Calculated properties

DD-PBE0 on HSE06 geometries gives a nickel-on-titanium substitution (Ni(Ti)) in tetragonal strontium titanate (space group I4/mcm) (charge -2, spin 1, about C4h symmetry, nucleus: Ni with 6 O at 2.04 Å, part of the defect and with the most spin) (remark: transition-metal guests' couplings missed their lab check; some of the distortion may be the host's own; the orbital term is left out, and may be large) an axial ⁶¹Ni hyperfine coupling b (A∥ = a + 2b) of -0.03 MHz.